vdW-DF-cx run on pyrite-type NiSe₂ finished: local spin moment on Ni = 0.00 Bohr magnetons
HSE06+D3 run on rutile NiF2 [P42/mnm] (remark: D3 may have made this false) finished: local spin moment on Ni = 1.76 Bohr magnetons [lab value: ordered moment 2 μB (rutile, for Ni)]